Computed values

NNbZr in P4/nmm was studied in vdW-DF-cx, where its volume per atom equals 14.2 Å³ per atom.